DFT results

With r2SCAN+rVV10, we obtain for H2 adsorbed on hydroxylated monoclinic ZrO2(-111), with 4.5 bridging OH per nm², carrying the product of O-H* + Ru(EtCp)(NC4H4) → O-Ru(EtCp)* + pyrrole (cell footprint 1.33 nm²) (remark: the precursor's own reaction is doubtful) a shortest distance from the molecule's H to the surface's Zr of 2.68 Å and a net Bader charge of the adsorbed molecule of 0.00 e.